DFT results

crystal & space group & case & method & result \\
\hline
Ni4PtAl3 & No. 123 & - & PET-OMat-S (machine-learned potential) & elastic constant C44 115.5 GPa; Poisson's ratio (Hill average) 0.318; longitudinal speed of sound in a polycrystal 5.640 km/s; transverse speed of sound in a polycrystal 2.914 km/s; elastic Debye temperature 420.9 K \\
As2S2Se & No. 160 & -0.5% biaxial strain in the (0001) plane & HSE06+D3 & mean electron mass 0.20 m_e \\